First-principles data

Formula, Space group, Case, Theory, Cell volume per atom [Å3/atom]
ordered TiP0.5Sb0.5, P63/mmc, [11-20] axis strained uniaxially by -1%, PET-OMat-S (machine-learned potential), 18.0